With PBE0-D3(BJ), we obtain for the gas-phase reaction SeI → Se + I (remark: spin-orbit coupling is treated only roughly) a bond-breaking enthalpy at 298 K of 202.9 kJ/mol and an entropy of reaction at 298 K and 1 bar of 94 J/(mol K).

With r2SCAN-D4//PBE0-D3(BJ), we obtain for the gas-phase reaction AlHEt2 → AlEt2 + H (remark: not checked against measurements) a bond-breaking enthalpy at 298 K of 337.9 kJ/mol.

Calculations on the gas-phase reaction Hf(NMe2)4(CO) → Hf(NMe2)4 + CO with ωB97M(2)//PBE0-D3(BJ) (remark: not checked against measurements) yield a bond-breaking enthalpy at 298 K of 12.2 kJ/mol.

With ωB97M-V//PBE0-D3(BJ), we obtain for the gas-phase reaction AlMe2(SMe) → AlMe2 + SMe (remark: not checked against measurements) a bond-breaking enthalpy at 298 K of 389.6 kJ/mol, a G(products) − G(reactants) at 298 K and 1 bar of 347 kJ/mol, a G(products) − G(reactants) at 500 K and 1 bar of 315 kJ/mol and a G(products) − G(reactants) at 700 K and 1 bar of 284 kJ/mol.

With CCSD(T)//PBE0-D3(BJ), we obtain for the gas-phase reaction GeMe3 → GeMe2 + Me (remark: a structure keeps a stray imaginary mode) a bond-breaking enthalpy at 298 K of 199.9 kJ/mol.

Calculations on the gas-phase reaction SbCl2Br → SbCl2 + Br with PBE0-D3(BJ) yield a bond-breaking enthalpy at 298 K of 274.5 kJ/mol and an entropy of reaction at 298 K and 1 bar of 127 J/(mol K).

With r2SCAN-D4//PBE0-D3(BJ), we obtain for the gas-phase reaction Cr(CO)5(PEt3) → Cr(CO)5 + PEt3 (remark: this method missed its lab check) a bond-breaking enthalpy at 298 K of 217.5 kJ/mol.

With ωB97M-V//PBE0-D3(BJ), we obtain for the gas-phase reaction TeHI → TeH + I (remark: spin-orbit coupling is treated only roughly) a bond-breaking enthalpy at 298 K of 142.4 kJ/mol, a G(products) − G(reactants) at 298 K and 1 bar of 112 kJ/mol, a G(products) − G(reactants) at 500 K and 1 bar of 91 kJ/mol and a G(products) − G(reactants) at 700 K and 1 bar of 71 kJ/mol.

Calculations on the gas-phase reaction InCl2Br → InClBr + Cl with ωB97M(2)//PBE0-D3(BJ) (remark: not checked against measurements) yield a bond-breaking enthalpy at 298 K of 358.9 kJ/mol.

Calculations on the gas-phase reaction SeMePh → SeMe + Ph with CCSD(T)//PBE0-D3(BJ) (remark: not checked against measurements) yield a bond-breaking enthalpy at 298 K of 311.6 kJ/mol.

Calculations on the gas-phase reaction Ag(nacnac) → Ag + nacnac (nacnac: N,N'-dimethyl-2,4-pentanediiminato) with PBE0-D3(BJ) (remark: not checked against measurements) yield a bond-breaking enthalpy at 298 K of 199.6 kJ/mol and an entropy of reaction at 298 K and 1 bar of 155 J/(mol K).

Calculations on the gas-phase reaction PH2I → PH2 + I with ωB97M-V//PBE0-D3(BJ) yield a bond-breaking enthalpy at 298 K of 204.5 kJ/mol, a G(products) − G(reactants) at 298 K and 1 bar of 169 kJ/mol, a G(products) − G(reactants) at 500 K and 1 bar of 145 kJ/mol and a G(products) − G(reactants) at 700 K and 1 bar of 121 kJ/mol.

With ωB97M-V//PBE0-D3(BJ), we obtain for the gas-phase reaction Ga(acac) → Ga + acac (acac: acetylacetonato) (remark: not checked against measurements) a bond-breaking enthalpy at 298 K of 415.2 kJ/mol, a G(products) − G(reactants) at 298 K and 1 bar of 372 kJ/mol, a G(products) − G(reactants) at 500 K and 1 bar of 342 kJ/mol and a G(products) − G(reactants) at 700 K and 1 bar of 312 kJ/mol.

With r2SCAN-D4//PBE0-D3(BJ), we obtain for the gas-phase reaction ZrCp2Me2 → ZrCp2Me + Me (remark: not checked against measurements) a bond-breaking enthalpy at 298 K of 241.7 kJ/mol.

With ωB97M-V//PBE0-D3(BJ), we obtain for the gas-phase reaction SbMe2Et → SbMe2 + Et a bond-breaking enthalpy at 298 K of 232.4 kJ/mol, a G(products) − G(reactants) at 298 K and 1 bar of 179 kJ/mol, a G(products) − G(reactants) at 500 K and 1 bar of 142 kJ/mol and a G(products) − G(reactants) at 700 K and 1 bar of 105 kJ/mol.

Calculations on the gas-phase reaction Ti(OMe)3(OtBu) → Ti(OMe)2(OtBu) + OMe with ωB97M-V//PBE0-D3(BJ) (remark: not checked against measurements; unsure, as CCSD(T) disagrees) yield a bond-breaking enthalpy at 298 K of 373.3 kJ/mol, a G(products) − G(reactants) at 298 K and 1 bar of 319 kJ/mol, a G(products) − G(reactants) at 500 K and 1 bar of 279 kJ/mol and a G(products) − G(reactants) at 700 K and 1 bar of 240 kJ/mol.